| formula | space group | case | functional | remark | result |
|---|---|---|---|---|---|
| AgAlMgSe₃ | Cc, monoclinic | - | LDA (VWN) | doubtful: it includes the strain energy of another functional's geometry | energy difference ΔE with respect to the Cm arrangement having 71% dissimilar-atom pairs -8.086 meV atom⁻¹ |
| Hf₂MnOs₃ | R-3m, rhombohedral | - | PET-OMat-S (machine-learned potential) | - | mean atomic volume 16.3 Å3/atom |
| Cr₃Fe₂O₁₂ | P2₁/c, monoclinic | at the lattice parameters of Fe₂Se₃O₁₂ | PBEsol | without LO-TO splitting | highest-frequency Γ mode without LO–TO splitting 988 1/cm |
| La2ScLuO6 | Pm | - | r2SCAN | - | CBM effective mass 0.70 m_0 |